Co3Pt13 [Amm2], neutral Pt-on-Co antisite (next to 2 Co and 10 Pt), 32-atom cell, Co-rich | PBEsol | defect formation energy 0.26 eV
GaAl6N3P4 [R3m], neutral Ga-on-Al antisite (site 5 of 6), 42-atom cell, from the pure elements | r2SCAN | defect formation energy 0.43 eV
Ge2SiTi3 [P63/mmc, #194], point defect V(Ti)^{0} (next to 6 Ge), 36-atom cell, μi = μi(pure element) | LDA (remark: doubtful: it includes the strain energy of another functional's geometry) | defect formation energy 3.42 eV
Cu3Sr5 [Fmmm, #69], point defect V(Cu)^{0} (8-fold site), 32-atom simulation cell, Cu-rich chemical potentials | PET-OMat-S (machine-learned potential) | defect formation energy 0.25 eV
Sc8C2O [C2/m], neutral C vacancy, 33-atom cell, from the pure elements | r2SCAN | defect formation energy 2.09 eV
InN7Sc4Y2 [C2/m, #12], point defect V(N)^{0} (next to 5 Sc and 1 Y), 42-atom cell, μi = μi(pure element) | r2SCAN | defect formation energy 3.99 eV
PdRuSi4 [R-3m, #166], point defect V(Ru)^{0}, 24-atom cell, μi = μi(pure element) | r2SCAN | defect formation energy 1.82 eV
Hf7N6Zr [Pm, #6], point defect O(i)^{0}, 28-atom cell, μi = μi(pure element) | r2SCAN (remark: doubtful) | defect formation energy -5.14 eV
CuHo3S7Si [P63, #173], point defect V(S)^{0} (site 1 of 3), 24-atom cell, μi = μi(pure element) | PBEsol | defect formation energy 2.62 eV
BiKP2Se6 [P21, #4], point defect V(Se)^{0} (site 2 of 6), 40-atom cell, μi = μi(pure element) | LDA (remark: doubtful: it includes the strain energy of another functional's geometry) | defect formation energy 0.75 eV
PSSc4Se2 [P2/m, #10], point defect Se(P)^{0}, 32-atom cell, μi = μi(pure element) | r²SCAN+rVV10 | defect formation energy 0.21 eV
CaCoAsO4F [C2/c], neutral Ca-on-Co antisite, 32-atom cell, from the pure elements | r²SCAN+rVV10 | defect formation energy -4.59 eV